Calculated properties

Compound, Space group, Case, Functional, Electron affinity (EA) [eV]
BaNb2N4, Cc, "(010) surface, ending in N over Nb, from the bulk band edges", r2SCAN, 2.22
La3MnFeS7, P63, "(10-10) surface, ending in S over S and La, from the bulk band edges", HSE06, 3.91
MgPtAu2O4, P2/m, "(001) facet, terminated by 2 O over MgPt, from the bulk band edges", r2SCAN, 7.33
Ag2TeO4, C2/c, "(10-2) facet, terminated by O over O, O and 2 O, from the bulk band edges", r2SCAN, 6.31